rhombohedral IrLaSi₂ (R3̄m, rhombohedral) / r2SCAN meta-GGA / formation energy from the elements -0.98 eV/atom
hexagonal MgK₆Te₄ (P6₃mc, hexagonal) / r²SCAN+rVV10 / formation energy from the elements -1.24 eV/atom
monoclinic CeTlP₂S₆ (P2₁/c, monoclinic) / r2SCAN meta-GGA / formation energy from the elements -0.97 eV/atom
rhombohedral MnCaNa₂F₆ (R3, rhombohedral) / r²SCAN+U / formation energy from the elements -3.32 eV/atom
CaZnAl3 (I-4m2) / r2SCAN meta-GGA / formation energy from the elements -0.25 eV/atom
orthorhombic NiCrP₂ (Pmc2₁, orthorhombic) / r2SCAN meta-GGA / formation energy from the elements -0.49 eV/atom
tetragonal selenium(IV) oxide (P4₁2₁2, tetragonal) / r2SCAN meta-GGA / formation energy from the elements -0.65 eV/atom; vs experimental value: SeO2 (P42/mbc): formation enthalpy -0.77853 eV/atom (298 K)
NbCoGa (P-62m) / r2SCAN meta-GGA / formation energy from the elements -0.32 eV/atom